First-principles data

* Ga_Si near the a-SiO2/a-InGaZnO4 interface, within a-SiO2, 5.7 Å beyond interface 1, first shell of 4 O: HISS (remark: one site in one model; the same calculation in HSE06 missed its lab check) 0/-1 CTL referenced to the VBM of amorphous InGaZnO4 1.11 eV